Simulation summary

HSE06 run on Zr6TeSSe10 (space group P1) (remark: doubtful: it includes the strain energy of another functional's geometry) finished: heat of formation = -1.5 eV per atom